DFT results

AlBP$_{2}$ in P3m1, no. 156, -1% uniaxial strain along [11-20] | DFT (r2SCAN) | E(ε) − E(0) 1.011 meV atom⁻¹ | uniaxial normal stress (compression negative) -1.988 GPa